Task: estimate the MACE-MPA-0 (machine-learned potential) result for AgCuIn₂SeS₃ (space group P1, no. 1).
Answer: transverse speed of sound in a polycrystal 1.838 km/s and elastic Debye temperature 212.3 K

Q: What does PET-OMAD-S (machine-learned potential) give for ordered ZnSnSb₀.₅P₁.₅ (space group C2, no. 5)?
A: The transverse speed of sound in a polycrystal is 2.494 km/s and the elastic Debye temperature is 286.5 K.

Q: What does DFT (LDA) give for Sn₃Pb₃Si₄Ge₂ (space group Cm, no. 8)?
A: The transverse speed of sound in a polycrystal is 2.404 km/s and the elastic Debye temperature is 264.6 K.

Task: estimate the DFT (r2SCAN) result for RbSnH (space group Ama2, no. 40).
Answer: transverse speed of sound in a polycrystal 1.470 km/s and elastic Debye temperature 155.4 K

Task: estimate the PET-OMAD-S (machine-learned potential) result for BaSrAg4Ge2Si2 (space group Amm2).
Answer: transverse speed of sound in a polycrystal 2.389 km/s and elastic Debye temperature 287.5 K

Task: estimate the PET-OMAD-S (machine-learned potential) result for Ag₁₀InSn (space group C2/m, no. 12).
Answer: transverse speed of sound in a polycrystal 1.661 km/s and elastic Debye temperature 214.8 K

Q: What does DFT (r2SCAN) give for Al5P3Sb2 (space group I-4m2)?
A: The transverse speed of sound in a polycrystal is 3.588 km/s and the elastic Debye temperature is 412.9 K.

Q: What does DFT (LDA) give for Ca3GeS4 (space group Pmm2)?
A: The transverse speed of sound in a polycrystal is 3.597 km/s and the elastic Debye temperature is 428.1 K.

Task: estimate the DFT-PBEsol result for ordered In₀.₅Ga₀.₅S (space group P2₁/m, no. 11).
Answer: transverse speed of sound in a polycrystal 1.357 km/s and elastic Debye temperature 151.2 K

Q: What does MACE-MPA-0 (machine-learned potential) give for Fe₆BSiGe (space group P6̄, no. 174)?
A: The transverse speed of sound in a polycrystal is 3.252 km/s and the elastic Debye temperature is 489.6 K.

Task: estimate the DFT-PBEsol result for BaPdTe₂O₆ (space group C2/c, no. 15).
Answer: transverse speed of sound in a polycrystal 1.509 km/s and elastic Debye temperature 193.6 K

Q: What does DFT-PBEsol give for Al₄NP₃ (space group R3m, no. 160)?
A: The transverse speed of sound in a polycrystal is 4.193 km/s and the elastic Debye temperature is 534.6 K.

Task: estimate the DFT-PBEsol result for Cs₂CaS₂ (space group Ibam, no. 72).
Answer: transverse speed of sound in a polycrystal 1.318 km/s and elastic Debye temperature 133.3 K

Task: estimate the DFT-PBEsol result for Co2GaBiO6 (space group R3) (remark: not the ground state).
Answer: transverse speed of sound in a polycrystal 2.650 km/s and elastic Debye temperature 405.4 K

Q: What does PBEsol+U give for ordered CoPSe₀.₅S₀.₅ (space group P2₁, no. 4)?
A: The transverse speed of sound in a polycrystal is 4.589 km/s and the elastic Debye temperature is 632.7 K.

Q: What does HISS give for ordered NaGaTe₀.₅Se₁.₅ (space group C2, no. 5)?
A: The transverse speed of sound in a polycrystal is 1.678 km/s and the elastic Debye temperature is 184.7 K.